DFT results

single-layer CuInP$_2$S$_6$ with the CuInP$_2$S$_6$ structure, at +1% biaxial strain, uniform polarization reversal at fixed lattice, starting with the dipole pointing up, s is the path length over all atoms
functional: r2SCAN+rVV10
remark: not checked against measurements
V(top vacuum) − V(bottom vacuum) at s = 0.28 Å: 0.43 V
V(top vacuum) − V(bottom vacuum) at s = 0.65 Å: 0.34 V
V(top vacuum) − V(bottom vacuum) at s = 1.02 Å: 0.21 V
V(top vacuum) − V(bottom vacuum) at s = 1.45 Å: 0.08 V
V(top vacuum) − V(bottom vacuum) at s = 1.69 Å: 0.02 V
V(top vacuum) − V(bottom vacuum) at s = 1.95 Å: 0.00 V